Simulation summary

A (11-20)-oriented surface of trigonal In2AlSb2As in P3m1 (4.4 Å thick film) was studied in DFT (PBE), where its calculated lowest direct bandgap equals 1.594 eV.
Within DFT (PBE), a (10-11)-oriented surface of trigonal Fe2Ni in P-3m1 (9.9 Å thick film) is found to have a work function Φ of 4.65 eV.
A neutral Zr vacancy defect (VZr) in monoclinic MgPbZr2S6 in Pm (30-atom supercell, referenced to the pure elements) was studied in r²SCAN+SOC (remark: doubtful: it includes the strain energy of another functional's geometry), where its formation enthalpy equals 5.18 eV.
A (11-20)-oriented surface of rhombohedral PbCdSSe in R3m (6.3 Å thick film) was studied in BLYP, where its conduction band minimum below the vacuum level equals 3.42 eV.
Within DFT (PBEsol), Al2B2P3N in Pm is found to have a mass density of 2.804 g/cm³, a mean NN distance of 1.882 Å, a lattice parameter a of 5.441 Å, a cell parameter along the b axis of 3.302 Å, a c of 6.016 Å and a conventional unit cell angle β of 90.26 degrees.
An Y substitutional on Hf (YHf) in trigonal HfPtSe3Te in P3m1 (1-in-4 replacement) was studied in PBE+D3(BJ), where its electronic density of states near the Fermi level (within about 0.4 eV) equals 0.168 states/eV per atom.
Within vdW-DF2, neutral P on the As site (PAs) (site 1 of 2) in trigonal Ga3PAs2 in P3m1 (-0.75% biaxial strain in the (0001) plane (cubic {111}), 24-atom supercell) is found to have a calculated maximum gap around the Fermi energy of 0.462 eV and a calculated energy gap between occupied and unoccupied states of 0.462 eV.
Within DFT (PBEsol), a (100)-oriented surface of orthorhombic ordered Zr0.5Ti0.5O2 in Pmma (3.9 Å thick film) is found to have a surface energy of 0.70 J/m².
The (10-10) surface of FeBC in P63mc (4.7 Å film) was studied in DFT (PBE), where its magnetic moment per atom equals 0.86 Bohr magnetons per atom.
Ta2NbC3 in Immm was studied in RPBE (remark: doubtful: it includes the strain energy of another functional's geometry), where its E_f equals -0.67 eV per atom.
Within DFT (PBE), a (001) slab of TaSi2 (thickness ≈ 9 Å) is found to have an electronic density of states near the Fermi level (within about 0.2 eV) of 0.800 states/eV per atom.
Within DFT (r2SCAN), a (11-20)-oriented surface of rhombohedral CaGeSi in R3m (9.8 Å thick film) is found to have a conduction band minimum below the vacuum level of 3.15 eV.
Within PBE+D3, monoclinic ordered Sn0.25Ge0.75O2 in P2 is found to have an E_f of -1.56 eV per atom.
A Cl substitutional on Br (ClBr) in a sheet of ordered YCI0.5Br0.5 (1-in-4 replacement) was studied in vdW-DF2 (remark: doubtful), where its work function Φ equals 4.66 eV.
A neutral vanadium vacancy defect (Va_{V}) in hexagonal MoVS4 in P-6m2 (24-site supercell) was studied in PBE+D3(BJ), where its electronic density of states near the Fermi level (within about 0.4 eV) equals 0.297 states/eV per atom, its net μ_spin per cell equals 0.000 μB and its highest spin moment of any atom equals 0.000 μB.
Zr substituting for Ta in Ta2O5 in Cmmm (25% Zr) was studied in DFT (PBEsol), where its calculated maximum gap around the Fermi energy equals 2.214 eV and its calculated energy gap between occupied and unoccupied states equals 0.000 eV. When undoped Ta2O5 (phase not stated) is measured, the band gap is 3.9 eV.